DFT results

Formula	System	Method	Remark	Infrared intensity (per cell, field normal to the surface) [km/mol]
α-cristobalite SiO2(101) with a single-silanol density of 4.9 nm⁻²	band of the O-H stretch of weakly hydrogen-bonded OH bonded to Si (the higher in wavenumber of 2 such; one mode per cell) at the reacting site before the step O-HfI3* + H2O → O-HfI2(OH)* + HI (earlier: HfI4 binds at O-H and loses I as HI), simulation cell of 1.6 nm²	DFT (PBEsol)	not checked against measurements	1.2